Relaxed structures from a DFT study of Rh(CH2CHCH2)(CO)2 adsorbed on Si-terminated MnP-type RhSi(011) (axes b < a < c) precovered with 7.6 CH3 per nm²

They can include metastable forms and reference structures, such as a clean host or a free molecule. Learned potentials proposed many of the starting structures, and made any amorphous part.

A slab (C17H41O2Rh49Si48), relaxed in rev-vdW-DF2 with the first 48 atoms held:
157
Lattice="13.2151 0 0 -5.5688 11.9845 0 0 0 27.5" pbc="T T F"
Si 12.645 1.027 6
Si 5.431 1.414 6
Si 7.949 4.023 6
Si 0.735 4.41 6
Si 3.253 7.019 6
Si 9.255 7.406 6
Si -1.443 10.016 6
Si 4.559 10.403 6
Rh 10.353 0.718 6.726
Rh 1.421 2.201 6.726
Rh 5.657 3.714 6.726
Rh 9.94 5.197 6.726
Rh 0.961 6.71 6.726
Rh 5.244 8.194 6.726
Rh -3.735 9.707 6.726
Rh 0.548 11.19 6.726
Rh 3.475 0.243 6.992
Rh 7.711 1.756 6.992
Rh -1.221 3.239 6.992
Rh 3.015 4.752 6.992
Rh 7.298 6.235 6.992
Rh -1.681 7.748 6.992
Rh 2.602 9.231 6.992
Rh 6.838 10.744 6.992
Si 3.701 2.543 7.718
Si 9.702 2.93 7.718
Si -0.995 5.539 7.718
Si 5.006 5.926 7.718
Si 7.524 8.535 7.718
Si 0.31 8.922 7.718
Si 2.828 11.531 7.718
Si -4.386 11.918 7.718
Si 0.161 2.173 8.795
Si 6.162 2.559 8.795
Si 8.68 5.169 8.795
Si 1.466 5.556 8.795
Si 3.984 8.165 8.795
Si -3.23 8.552 8.795
Si -0.712 11.161 8.795
Si 5.289 11.548 8.795
Rh 6.848 0.35 9.521
Rh 11.084 1.863 9.521
Rh 2.152 3.346 9.521
Rh 6.388 4.859 9.521
Rh -2.544 6.343 9.521
Rh 1.692 7.856 9.521
Rh 5.975 9.339 9.521
Rh -3.004 10.852 9.521
Rh 4.217 1.386 9.745
Rh 3.74 5.916 9.724
Rh -0.956 8.915 9.717
Rh 8.469 2.975 9.768
Rh -0.467 4.389 9.809
Rh 8.073 7.417 9.775
Rh 3.349 10.377 9.779
Rh 7.567 11.934 9.773
Si 9.115 0.733 10.456
Si 1.953 1.072 10.498
Si 4.401 3.722 10.482
Si 10.501 4.059 10.524
Si -0.264 6.721 10.481
Si 5.766 7.054 10.49
Si 8.227 9.737 10.475
Si 1.063 10.058 10.48
Si 5.655 0.396 11.641
Si 11.596 0.854 11.642
Si 0.909 3.411 11.57
Si 2.234 6.782 11.631
Si 4.718 9.348 11.637
Si -2.499 9.691 11.616
Si 6.918 3.769 11.695
Si 9.459 6.352 11.683
Rh 7.669 1.545 12.143
Rh 2.968 4.56 12.206
Rh 7.102 6.095 12.205
Rh -1.711 7.497 12.165
Rh 6.682 10.565 12.249
Rh -2.236 11.98 12.266
Rh 0.666 1.096 12.437
Rh 4.976 2.56 12.394
Rh 4.495 7.107 12.43
Rh 2.429 9.054 12.369
Rh -0.221 10.104 12.407
Rh 4.106 11.578 12.434
Rh 9.129 4.093 12.485
Rh 8.777 8.504 12.474
Rh -1.36 3.065 12.567
Rh 0.332 5.63 12.579
Si 5.13 4.885 13.287
Si 6.528 8.194 13.324
Si -4.322 10.871 13.283
Si 1.824 11.334 13.272
Si 9.704 1.935 13.39
Si -1.982 5.312 13.402
Si 0.373 7.981 13.367
Si 2.902 2.058 13.469
Rh 1.04 3.414 14.023
C 5.679 11.031 14.141
H -0.918 10.28 14.243
C -1.43 11.285 14.164
C 1.416 5.354 14.321
H 4.553 11.212 14.251
C -0.694 2.44 14.389
C 8.371 4.615 14.446
C 3.086 8.655 14.389
H 7.994 5.645 14.523
H 3.426 7.612 14.519
C -3.767 8.237 14.512
H 4.821 0.053 14.557
H 7.553 3.917 14.644
H 3.908 9.33 14.625
H 6.149 11.908 14.58
H 9.408 7.16 14.68
H -2.745 8.595 14.669
H 5.792 10.174 14.804
H -2.255 11.146 14.861
H 2.28 8.809 15.111
H 9.166 4.476 15.176
C 5.259 4.915 15.19
O 1.935 5.975 15.192
C 0.02 8.147 15.243
C 6.394 8.073 15.232
H 8.778 8.734 15.211
C -4.507 11.115 15.178
C 1.648 11.507 15.164
C 9.47 1.838 15.277
O 12.137 1.81 15.321
C -1.927 5.39 15.313
H 1 0.21 15.371
H 6.864 0.534 15.412
C 3.337 1.954 15.354
H 8.391 1.951 15.448
H -1.063 8.01 15.37
H 6.183 5.39 15.529
H 7 7.205 15.528
H 7.754 10.68 15.495
H 4.408 2.041 15.586
H 5.222 3.91 15.627
H 4.414 5.51 15.572
H -0.912 5.701 15.589
H 5.362 7.894 15.558
H 0.271 9.149 15.609
H 0.943 10.79 15.597
H 9.806 0.89 15.712
H 11.129 4.383 15.726
H 2.623 11.361 15.65
H 2.953 1.025 15.793
H 9.986 2.648 15.803
C 2.539 3.144 15.765
H 3.056 4.098 15.783
H -2.637 6.079 15.789
H 6.79 8.932 15.789
H -3.724 10.683 15.814
H 0.537 7.421 15.876
C 1.261 3.095 16.29
H 0.799 2.145 16.55
H 0.82 3.987 16.739

A slab (C17H41O2Rh49Si48), relaxed in rev-vdW-DF2 with the first 48 atoms held:
157
Lattice="13.2151 0 0 -5.5688 11.9845 0 0 0 27.5" pbc="T T F"
Si 12.645 1.027 6
Si 5.431 1.414 6
Si 7.949 4.023 6
Si 0.735 4.41 6
Si 3.253 7.019 6
Si 9.255 7.406 6
Si -1.443 10.016 6
Si 4.559 10.403 6
Rh 10.353 0.718 6.726
Rh 1.421 2.201 6.726
Rh 5.657 3.714 6.726
Rh 9.94 5.197 6.726
Rh 0.961 6.71 6.726
Rh 5.244 8.194 6.726
Rh -3.735 9.707 6.726
Rh 0.548 11.19 6.726
Rh 3.475 0.243 6.992
Rh 7.711 1.756 6.992
Rh -1.221 3.239 6.992
Rh 3.015 4.752 6.992
Rh 7.298 6.235 6.992
Rh -1.681 7.748 6.992
Rh 2.602 9.231 6.992
Rh 6.838 10.744 6.992
Si 3.701 2.543 7.718
Si 9.702 2.93 7.718
Si -0.995 5.539 7.718
Si 5.006 5.926 7.718
Si 7.524 8.535 7.718
Si 0.31 8.922 7.718
Si 2.828 11.531 7.718
Si -4.386 11.918 7.718
Si 0.161 2.173 8.795
Si 6.162 2.559 8.795
Si 8.68 5.169 8.795
Si 1.466 5.556 8.795
Si 3.984 8.165 8.795
Si -3.23 8.552 8.795
Si -0.712 11.161 8.795
Si 5.289 11.548 8.795
Rh 6.848 0.35 9.521
Rh 11.084 1.863 9.521
Rh 2.152 3.346 9.521
Rh 6.388 4.859 9.521
Rh -2.544 6.343 9.521
Rh 1.692 7.856 9.521
Rh 5.975 9.339 9.521
Rh -3.004 10.852 9.521
Rh 4.234 1.399 9.715
Rh 3.74 5.915 9.727
Rh -0.963 8.898 9.746
Rh 8.439 2.911 9.754
Rh -0.47 4.398 9.802
Rh 8.042 7.38 9.763
Rh 3.351 10.374 9.767
Rh 7.577 11.924 9.801
Si 9.108 0.708 10.491
Si 1.967 1.085 10.473
Si 4.41 3.714 10.493
Si 10.466 4.047 10.501
Si -0.269 6.716 10.526
Si 5.757 7.057 10.484
Si 8.239 9.705 10.475
Si 1.075 10.052 10.455
Si 5.62 0.387 11.649
Si 11.598 0.789 11.607
Si 0.931 3.442 11.573
Si 6.934 3.789 11.606
Si 9.472 6.379 11.605
Si 2.236 6.746 11.623
Si 4.757 9.388 11.607
Si -2.459 9.826 11.648
Rh 3.289 0.157 12.182
Rh 2.976 4.566 12.195
Rh 7.591 1.589 12.286
Rh 7.198 6.031 12.312
Rh -1.817 7.586 12.303
Rh 2.48 9.014 12.304
Rh 6.704 10.544 12.295
Rh 5.003 2.6 12.443
Rh -1.358 3.03 12.432
Rh 8.804 8.589 12.428
Rh -0.183 10.108 12.367
Rh 0.634 1.109 12.455
Rh 9.236 4.13 12.459
Rh 4.554 7.145 12.467
Rh 4.099 11.611 12.485
Rh 0.296 5.643 12.642
Si 5.107 4.94 13.3
Si 0.394 8.007 13.347
Si 6.601 8.226 13.324
Si -4.191 10.935 13.278
Si 1.814 11.232 13.287
Si 9.774 1.949 13.379
Si -1.973 5.261 13.387
Si 2.924 2.086 13.533
Rh 0.984 3.383 14.036
C -0.569 2.067 14.111
C 6.71 2.087 14.213
C 8.008 5.407 14.224
C -2.757 8.09 14.206
C 3.161 8.21 14.224
C 5.616 10.733 14.197
H 5.607 1.928 14.318
H 8.557 4.422 14.318
H 4.066 7.53 14.303
H 9.33 8.151 14.295
H 4.786 11.499 14.307
H 6.948 3.109 14.512
C 1.042 5.32 14.544
H -2.367 9.05 14.545
H 8.694 6.173 14.585
H 5.188 9.807 14.575
H 2.406 7.622 14.742
H 3.44 9.08 14.828
H 7.123 1.402 14.949
H 7.195 5.28 14.941
H -2.519 7.323 14.943
H 6.364 11.126 14.891
O 12.262 1.316 14.96
C 4.963 5.032 15.204
C 6.653 8.174 15.244
C 0.107 8.365 15.207
C -4.061 10.871 15.18
C 1.691 11.201 15.192
C 9.675 2 15.293
C -2.045 5.163 15.299
H -0.387 9.347 15.268
C 3.205 1.924 15.445
H 3.92 5.329 15.387
H -1.621 4.181 15.547
O 1.354 5.9 15.531
H 1.87 10.178 15.534
H -3.01 10.965 15.489
H 0.693 11.5 15.546
H 8.717 2.444 15.595
H 7.344 7.386 15.569
H -0.568 7.622 15.642
H -4.454 9.938 15.603
H -4.628 11.714 15.604
H 9.756 1.002 15.746
H 10.474 2.611 15.717
H 5.159 4.079 15.715
H 10.168 5.229 15.74
H 5.591 5.808 15.657
H 5.67 7.966 15.69
H 7.004 9.125 15.66
H 2.443 11.846 15.666
H 2.824 0.957 15.791
H 4.245 2.039 15.779
H -1.396 5.908 15.779
H 1.007 8.393 15.827
C 2.327 3.059 15.868
H 2.808 4.022 16.007
C 1.013 2.935 16.287
H 0.568 1.955 16.445
H 0.517 3.78 16.767

A slab (C17H41O2Rh49Si48), relaxed in rev-vdW-DF2 with the first 48 atoms held:
157
Lattice="13.2151 0 0 -5.5688 11.9845 0 0 0 27.5" pbc="T T F"
Si 12.645 1.027 6
Si 5.431 1.414 6
Si 7.949 4.023 6
Si 0.735 4.41 6
Si 3.253 7.019 6
Si 9.255 7.406 6
Si -1.443 10.016 6
Si 4.559 10.403 6
Rh 10.353 0.718 6.726
Rh 1.421 2.201 6.726
Rh 5.657 3.714 6.726
Rh 9.94 5.197 6.726
Rh 0.961 6.71 6.726
Rh 5.244 8.194 6.726
Rh -3.735 9.707 6.726
Rh 0.548 11.19 6.726
Rh 3.475 0.243 6.992
Rh 7.711 1.756 6.992
Rh -1.221 3.239 6.992
Rh 3.015 4.752 6.992
Rh 7.298 6.235 6.992
Rh -1.681 7.748 6.992
Rh 2.602 9.231 6.992
Rh 6.838 10.744 6.992
Si 3.701 2.543 7.718
Si 9.702 2.93 7.718
Si -0.995 5.539 7.718
Si 5.006 5.926 7.718
Si 7.524 8.535 7.718
Si 0.31 8.922 7.718
Si 2.828 11.531 7.718
Si -4.386 11.918 7.718
Si 0.161 2.173 8.795
Si 6.162 2.559 8.795
Si 8.68 5.169 8.795
Si 1.466 5.556 8.795
Si 3.984 8.165 8.795
Si -3.23 8.552 8.795
Si -0.712 11.161 8.795
Si 5.289 11.548 8.795
Rh 6.848 0.35 9.521
Rh 11.084 1.863 9.521
Rh 2.152 3.346 9.521
Rh 6.388 4.859 9.521
Rh -2.544 6.343 9.521
Rh 1.692 7.856 9.521
Rh 5.975 9.339 9.521
Rh -3.004 10.852 9.521
Rh 3.745 5.923 9.721
Rh -0.964 8.912 9.707
Rh 4.247 1.427 9.764
Rh 8.457 2.954 9.811
Rh -0.459 4.396 9.805
Rh 8.072 7.415 9.766
Rh 3.355 10.384 9.772
Rh 7.577 11.936 9.798
Si 9.1 0.719 10.514
Si 1.969 1.074 10.501
Si 4.422 3.743 10.471
Si 10.507 4.056 10.521
Si -0.271 6.724 10.479
Si 5.771 7.057 10.49
Si 8.242 9.734 10.476
Si 1.072 10.048 10.453
Si 5.617 0.344 11.648
Si 11.607 0.808 11.629
Si 0.939 3.409 11.571
Si 2.241 6.733 11.609
Si 4.758 9.36 11.616
Si 6.92 3.775 11.679
Si 9.456 6.331 11.675
Si -2.481 9.755 11.68
Rh 3.262 0.093 12.206
Rh 3.007 4.549 12.172
Rh 7.1 6.085 12.199
Rh -1.713 7.511 12.162
Rh 7.644 1.529 12.285
Rh 2.459 9.008 12.302
Rh 6.716 10.54 12.287
Rh 4.51 7.129 12.45
Rh 8.806 8.476 12.449
Rh -0.2 10.083 12.364
Rh 0.642 1.117 12.475
Rh 5.015 2.49 12.457
Rh -1.352 3.048 12.494
Rh 9.141 4.082 12.492
Rh 4.118 11.566 12.476
Rh 0.324 5.615 12.58
Si 5.119 4.909 13.296
Si 0.378 7.971 13.306
Si 6.589 8.175 13.337
Si -4.22 10.875 13.287
Si 1.831 11.16 13.28
Si 9.798 1.926 13.394
Si -1.979 5.271 13.391
Si 2.961 1.985 13.62
Rh 1.078 3.415 14.021
H 7.199 1.713 14.2
C 6.093 1.933 14.214
C -0.551 2.224 14.214
C 3.216 8.374 14.237
C 5.689 10.87 14.193
H 3.735 7.376 14.312
H 4.595 11.195 14.287
C 1.246 5.383 14.399
C -3.647 8.121 14.44
C 8.403 4.571 14.475
H 5.614 1.029 14.596
H 8.102 5.621 14.579
H 9.436 7.055 14.623
H -2.591 8.384 14.57
H 3.894 9.137 14.619
H 7.534 3.942 14.662
H 6.245 11.65 14.711
H 5.675 9.963 14.793
H 6.028 2.758 14.925
H 2.39 8.236 14.934
O 12.302 1.536 15.12
C -0.044 8.359 15.133
H -0.595 9.315 15.109
H 9.178 4.346 15.206
C 5.164 5.01 15.205
C 6.529 8.035 15.247
H 8.974 8.684 15.157
C -4.236 11.028 15.182
C 1.696 11.196 15.187
C 9.638 1.81 15.298
C -1.927 5.323 15.303
O 1.639 6.033 15.312
H 1.081 0.084 15.419
C 3.194 1.931 15.538
H 4.392 5.731 15.517
H 7.121 7.15 15.519
H -0.722 7.598 15.533
H 0.654 11.127 15.528
H 7.71 0.113 15.62
H 8.596 2.027 15.571
H 6.13 5.365 15.577
H -0.938 5.687 15.604
H 5.51 7.89 15.629
H 2.237 10.326 15.584
H -3.253 10.787 15.615
H 9.907 0.819 15.681
H 4.95 4.055 15.697
H 11.201 4.292 15.676
H 8.216 10.397 15.655
H 10.272 2.542 15.809
H -2.688 5.939 15.797
H 0.795 8.47 15.829
H 6.975 8.89 15.77
H 4.234 1.986 15.881
C 2.409 3.167 15.855
H 2.96 4.104 15.88
H 2.733 1.031 15.963
C 1.101 3.182 16.309
H 0.594 2.256 16.57
H 0.674 4.103 16.709

A slab (C17H41O2Rh49Si48), relaxed in rev-vdW-DF2 with the first 48 atoms held:
157
Lattice="13.2151 0 0 -5.5688 11.9845 0 0 0 27.5" pbc="T T F"
Si 12.645 1.027 6
Si 5.431 1.414 6
Si 7.949 4.023 6
Si 0.735 4.41 6
Si 3.253 7.019 6
Si 9.255 7.406 6
Si -1.443 10.016 6
Si 4.559 10.403 6
Rh 10.353 0.718 6.726
Rh 1.421 2.201 6.726
Rh 5.657 3.714 6.726
Rh 9.94 5.197 6.726
Rh 0.961 6.71 6.726
Rh 5.244 8.194 6.726
Rh -3.735 9.707 6.726
Rh 0.548 11.19 6.726
Rh 3.475 0.243 6.992
Rh 7.711 1.756 6.992
Rh -1.221 3.239 6.992
Rh 3.015 4.752 6.992
Rh 7.298 6.235 6.992
Rh -1.681 7.748 6.992
Rh 2.602 9.231 6.992
Rh 6.838 10.744 6.992
Si 3.701 2.543 7.718
Si 9.702 2.93 7.718
Si -0.995 5.539 7.718
Si 5.006 5.926 7.718
Si 7.524 8.535 7.718
Si 0.31 8.922 7.718
Si 2.828 11.531 7.718
Si -4.386 11.918 7.718
Si 0.161 2.173 8.795
Si 6.162 2.559 8.795
Si 8.68 5.169 8.795
Si 1.466 5.556 8.795
Si 3.984 8.165 8.795
Si -3.23 8.552 8.795
Si -0.712 11.161 8.795
Si 5.289 11.548 8.795
Rh 6.848 0.35 9.521
Rh 11.084 1.863 9.521
Rh 2.152 3.346 9.521
Rh 6.388 4.859 9.521
Rh -2.544 6.343 9.521
Rh 1.692 7.856 9.521
Rh 5.975 9.339 9.521
Rh -3.004 10.852 9.521
Rh 8.433 2.912 9.738
Rh 3.739 5.92 9.725
Rh 3.348 10.372 9.747
Rh 7.591 11.943 9.749
Rh 4.236 1.423 9.81
Rh -0.471 4.395 9.8
Rh 8.043 7.376 9.771
Rh -0.959 8.906 9.76
Si 8.238 9.704 10.444
Si 9.09 0.718 10.48
Si 1.966 1.08 10.509
Si 4.423 3.749 10.483
Si 10.462 4.044 10.508
Si -0.269 6.717 10.515
Si 5.76 7.066 10.49
Si 1.076 10.055 10.462
Si 5.658 0.396 11.635
Si 11.612 0.751 11.622
Si 0.928 3.42 11.564
Si 6.961 3.822 11.619
Si 9.469 6.357 11.63
Si 2.235 6.754 11.632
Si -2.476 9.777 11.612
Si 4.783 9.398 11.655
Rh 6.815 10.537 12.132
Rh 2.979 4.544 12.186
Rh 7.666 1.598 12.262
Rh -1.807 7.568 12.324
Rh 2.48 9.043 12.31
Rh 3.355 0.045 12.355
Rh -1.348 3.004 12.423
Rh 7.184 6.05 12.363
Rh 4.521 7.124 12.429
Rh 8.809 8.571 12.423
Rh -0.182 10.113 12.399
Rh 4.099 11.581 12.406
Rh 0.66 1.087 12.466
Rh 5.052 2.563 12.47
Rh 9.253 4.109 12.47
Rh 0.299 5.625 12.598
Si 5.097 4.95 13.315
Si 6.536 8.336 13.28
Si -4.306 10.891 13.297
Si 1.862 11.222 13.26
Si 9.84 1.868 13.352
Si -1.972 5.24 13.385
Si 0.414 7.991 13.368
Si 2.94 2.132 13.565
Rh 0.958 3.393 14.031
C -0.571 2.033 14.111
H 7.277 1.766 14.225
C 6.335 2.366 14.209
C -2.738 8.078 14.229
C 7.951 5.584 14.321
H 9.352 8.137 14.312
C 3.297 8.621 14.272
H -0.867 10.419 14.28
C -1.432 11.386 14.262
H 8.346 4.546 14.449
C 1.217 5.35 14.415
H 3.684 7.584 14.412
H 4.1 9.329 14.491
H 6.611 3.327 14.647
H 8.755 6.275 14.571
H -2.357 9.04 14.57
H 4.821 0.156 14.653
O 12.276 1.22 14.908
H 5.668 1.8 14.866
H -2.488 7.314 14.968
H 2.512 8.731 15.018
H -2.24 11.22 14.979
H 7.161 5.687 15.065
C 4.87 5.06 15.211
C 6.411 8.439 15.183
C -4.5 10.857 15.194
C 1.82 11.289 15.168
C 9.659 1.869 15.26
C -2.062 5.105 15.292
O 1.69 5.974 15.306
C 0.168 8.168 15.269
H 3.868 5.488 15.351
H 7.635 10.784 15.368
C 3.107 1.997 15.496
H 8.651 2.216 15.533
H -1.699 4.095 15.52
H -0.421 9.07 15.475
H 6.082 9.44 15.492
H 2.84 11.093 15.532
H 7.076 0.275 15.57
H -0.408 7.314 15.637
H 5.696 7.71 15.584
H 7.396 8.251 15.638
H 1.16 10.519 15.581
H 9.804 0.861 15.667
H 10.385 2.531 15.741
H 4.914 4.087 15.716
H 10.148 5.217 15.719
H 5.57 5.73 15.721
H -4.003 10.012 15.692
H -4.174 11.794 15.66
H 2.696 1.038 15.833
H -1.383 5.803 15.801
H 4.123 2.093 15.905
C 2.23 3.138 15.89
H 1.08 8.207 15.87
H 2.723 4.095 16.027
C 0.909 3.043 16.299
H 0.44 2.076 16.474
H 0.424 3.911 16.75

A slab (C17H41O2Rh49Si48), relaxed in rev-vdW-DF2 with the first 48 atoms held:
157
Lattice="13.2151 0 0 -5.5688 11.9845 0 0 0 27.5" pbc="T T F"
Si 12.645 1.027 6
Si 5.431 1.414 6
Si 7.949 4.023 6
Si 0.735 4.41 6
Si 3.253 7.019 6
Si 9.255 7.406 6
Si -1.443 10.016 6
Si 4.559 10.403 6
Rh 10.353 0.718 6.726
Rh 1.421 2.201 6.726
Rh 5.657 3.714 6.726
Rh 9.94 5.197 6.726
Rh 0.961 6.71 6.726
Rh 5.244 8.194 6.726
Rh -3.735 9.707 6.726
Rh 0.548 11.19 6.726
Rh 3.475 0.243 6.992
Rh 7.711 1.756 6.992
Rh -1.221 3.239 6.992
Rh 3.015 4.752 6.992
Rh 7.298 6.235 6.992
Rh -1.681 7.748 6.992
Rh 2.602 9.231 6.992
Rh 6.838 10.744 6.992
Si 3.701 2.543 7.718
Si 9.702 2.93 7.718
Si -0.995 5.539 7.718
Si 5.006 5.926 7.718
Si 7.524 8.535 7.718
Si 0.31 8.922 7.718
Si 2.828 11.531 7.718
Si -4.386 11.918 7.718
Si 0.161 2.173 8.795
Si 6.162 2.559 8.795
Si 8.68 5.169 8.795
Si 1.466 5.556 8.795
Si 3.984 8.165 8.795
Si -3.23 8.552 8.795
Si -0.712 11.161 8.795
Si 5.289 11.548 8.795
Rh 6.848 0.35 9.521
Rh 11.084 1.863 9.521
Rh 2.152 3.346 9.521
Rh 6.388 4.859 9.521
Rh -2.544 6.343 9.521
Rh 1.692 7.856 9.521
Rh 5.975 9.339 9.521
Rh -3.004 10.852 9.521
Rh 3.748 5.928 9.741
Rh 3.352 10.374 9.745
Rh 7.586 11.951 9.75
Rh 4.244 1.423 9.768
Rh 8.454 2.96 9.814
Rh -0.464 4.396 9.787
Rh 8.074 7.41 9.775
Rh -0.94 8.948 9.771
Si 8.24 9.731 10.439
Si 9.079 0.728 10.496
Si 1.974 1.068 10.503
Si 4.418 3.746 10.487
Si 10.502 4.059 10.52
Si -0.275 6.726 10.491
Si 5.78 7.062 10.513
Si 1.09 10.069 10.47
Si 0.914 3.386 11.547
Si 5.612 0.356 11.633
Si 11.591 0.738 11.638
Si 2.229 6.744 11.609
Si 6.909 3.808 11.691
Si 9.443 6.325 11.691
Si 4.775 9.387 11.659
Si -2.509 9.723 11.67
Rh 6.82 10.514 12.134
Rh 3.245 0.083 12.232
Rh 2.971 4.532 12.211
Rh -1.714 7.477 12.2
Rh 7.618 1.537 12.293
Rh 7.082 6.127 12.266
Rh 2.443 9.04 12.283
Rh -1.373 3.022 12.418
Rh 4.466 7.131 12.436
Rh 4.09 11.568 12.4
Rh 0.619 1.087 12.45
Rh 5.001 2.505 12.47
Rh 9.128 4.067 12.496
Rh 8.811 8.476 12.465
Rh -0.29 10.089 12.452
Rh 0.342 5.605 12.557
Si 5.112 4.938 13.308
Si 6.532 8.316 13.32
Si -4.323 10.849 13.308
Si 1.841 11.169 13.271
Si 9.804 1.865 13.376
Si -1.963 5.226 13.379
Si 0.371 7.969 13.381
Si 2.919 2.047 13.568
Rh 1.002 3.374 14.001
C -0.551 2.051 14.125
H 7.191 1.764 14.246
C 6.081 1.938 14.235
C 3.237 8.508 14.234
C 1.502 5.301 14.255
H 3.739 7.508 14.324
C -3.65 8.018 14.433
C -1.079 10.728 14.381
H -1.65 11.669 14.424
C 8.383 4.563 14.474
H -2.555 7.98 14.485
H 3.954 9.273 14.54
H 5.622 1.025 14.614
H 8.004 5.591 14.57
H 7.557 3.882 14.683
H 9.179 7.031 14.693
H -1.75 9.924 14.692
O 12.29 1.272 14.949
H 5.961 2.769 14.934
H 2.433 8.434 14.969
O 2.039 5.926 15.111
H -4.003 8.759 15.15
H -0.248 10.825 15.082
H 9.18 4.407 15.2
C 5.171 5.072 15.215
C 6.318 8.454 15.212
C -4.376 10.992 15.205
C 2.082 11.223 15.165
C 9.699 1.796 15.284
C -1.893 5.314 15.283
C 0.14 8.056 15.279
H 3.168 11.228 15.335
H 0.894 0.033 15.445
C 3.1 1.878 15.495
H -0.9 5.694 15.55
H 4.365 5.759 15.509
H -0.942 8.048 15.465
H 6.082 9.491 15.497
H 8.66 1.969 15.595
H 6.126 5.492 15.556
H 5.517 7.804 15.582
H 8.059 10.333 15.605
H 7.232 0.126 15.653
H 10.033 0.83 15.676
H 10.324 2.572 15.742
H 5.006 4.126 15.747
H -1.975 4.296 15.691
H 7.251 8.159 15.713
H 0.52 8.996 15.694
H 1.688 10.332 15.665
H -3.425 10.764 15.704
H 2.621 0.957 15.843
H -2.647 5.95 15.762
H 0.59 7.233 15.836
H 4.13 1.914 15.874
C 2.313 3.097 15.851
H 2.884 4.021 15.912
C 0.994 3.14 16.281
H 0.447 2.228 16.517
H 0.596 4.068 16.695

A slab (C17H41O2Rh49Si48), relaxed in rev-vdW-DF2 with the first 48 atoms held:
157
Lattice="13.2151 0 0 -5.5688 11.9845 0 0 0 27.5" pbc="T T F"
Si 12.645 1.027 6
Si 5.431 1.414 6
Si 7.949 4.023 6
Si 0.735 4.41 6
Si 3.253 7.019 6
Si 9.255 7.406 6
Si -1.443 10.016 6
Si 4.559 10.403 6
Rh 10.353 0.718 6.726
Rh 1.421 2.201 6.726
Rh 5.657 3.714 6.726
Rh 9.94 5.197 6.726
Rh 0.961 6.71 6.726
Rh 5.244 8.194 6.726
Rh -3.735 9.707 6.726
Rh 0.548 11.19 6.726
Rh 3.475 0.243 6.992
Rh 7.711 1.756 6.992
Rh -1.221 3.239 6.992
Rh 3.015 4.752 6.992
Rh 7.298 6.235 6.992
Rh -1.681 7.748 6.992
Rh 2.602 9.231 6.992
Rh 6.838 10.744 6.992
Si 3.701 2.543 7.718
Si 9.702 2.93 7.718
Si -0.995 5.539 7.718
Si 5.006 5.926 7.718
Si 7.524 8.535 7.718
Si 0.31 8.922 7.718
Si 2.828 11.531 7.718
Si -4.386 11.918 7.718
Si 0.161 2.173 8.795
Si 6.162 2.559 8.795
Si 8.68 5.169 8.795
Si 1.466 5.556 8.795
Si 3.984 8.165 8.795
Si -3.23 8.552 8.795
Si -0.712 11.161 8.795
Si 5.289 11.548 8.795
Rh 6.848 0.35 9.521
Rh 11.084 1.863 9.521
Rh 2.152 3.346 9.521
Rh 6.388 4.859 9.521
Rh -2.544 6.343 9.521
Rh 1.692 7.856 9.521
Rh 5.975 9.339 9.521
Rh -3.004 10.852 9.521
Rh 4.227 1.382 9.743
Rh 8.428 2.933 9.703
Rh -0.464 4.385 9.696
Rh 3.737 5.931 9.696
Rh 3.35 10.37 9.737
Rh 7.556 11.914 9.697
Rh 8.047 7.381 9.769
Rh -0.96 8.912 9.752
Si 4.413 3.723 10.447
Si 9.1 0.731 10.453
Si 1.951 1.075 10.464
Si 10.452 4.07 10.458
Si -0.285 6.714 10.469
Si 5.759 7.062 10.502
Si 8.241 9.709 10.469
Si 1.071 10.065 10.487
Si 5.679 0.423 11.684
Si 11.635 0.798 11.706
Si 0.949 3.423 11.681
Si 6.925 3.794 11.703
Si 9.475 6.373 11.656
Si 2.248 6.806 11.693
Si 4.811 9.383 11.671
Si -2.44 9.826 11.664
Rh -1.374 3.135 12.127
Rh 2.992 4.593 12.139
Rh 7.713 1.59 12.186
Rh 6.832 10.569 12.166
Rh -1.794 7.588 12.325
Rh 2.511 9.097 12.329
Rh 3.373 0.121 12.358
Rh 0.691 1.126 12.37
Rh 4.959 2.607 12.394
Rh 9.227 4.105 12.427
Rh 0.276 5.606 12.391
Rh 7.195 6.076 12.355
Rh 4.537 7.112 12.449
Rh 8.83 8.608 12.438
Rh -0.155 10.11 12.429
Rh 4.114 11.573 12.368
Si 9.914 1.898 13.274
Si 2.637 2.376 13.253
Si 5.132 4.895 13.313
Si -1.937 5.193 13.291
Si 0.501 7.894 13.292
Si 6.553 8.33 13.286
Si -4.253 10.965 13.29
Si 1.841 11.347 13.271
C -2.59 8.077 14.279
C 3.256 8.84 14.337
C 7.898 5.668 14.363
H -3.699 8.243 14.37
C -1.512 11.929 14.396
H 4.121 9.491 14.491
H 4.904 0.623 14.558
H 8.097 4.593 14.551
H 8.812 6.234 14.557
H 3.554 7.792 14.55
H -1.177 10.901 14.629
H -2.117 8.993 14.651
H -2.383 7.254 14.969
H 3.255 0.202 15.09
C 10.251 1.667 15.136
C 2.228 2.643 15.097
H 7.132 5.982 15.076
H 2.478 9.108 15.053
H 1.933 3.698 15.22
C 5.087 4.703 15.206
C -1.895 4.972 15.189
C 0.551 7.74 15.186
C 6.404 8.466 15.189
C -4.372 10.941 15.188
C 1.726 11.569 15.164
H 11.335 1.726 15.321
H -1.536 3.945 15.346
H 7.093 0.645 15.382
H 1.376 2.02 15.407
H 9.897 0.685 15.477
H 4.08 4.362 15.475
H 1.381 7.096 15.514
H -0.388 7.306 15.542
H 6.062 9.471 15.473
H 7.857 10.54 15.453
H 5.811 3.953 15.56
H 5.691 7.738 15.599
H 0.935 10.958 15.621
H 2.683 11.303 15.636
H -4.306 11.961 15.595
H 9.749 2.446 15.732
H 10.332 5.063 15.666
H -1.187 5.645 15.691
H 5.276 5.648 15.738
H 7.386 8.292 15.654
H 0.661 8.72 15.672
H -3.597 10.331 15.674
H 3.077 2.432 15.763
H 9.493 7.756 16.843
C -3.546 7.975 17.901
H 8.272 9.63 17.916
O 3.291 0.553 18.03
H -1.859 6.618 18.017
C -2.187 11.393 18.139
C -0.166 9.449 18.322
Rh -2.044 9.527 18.298
O 0.986 9.412 18.369
C -2.441 7.376 18.543
C -4.193 9.082 18.486
H -2.401 7.33 19.636
H 8.946 9.161 19.575
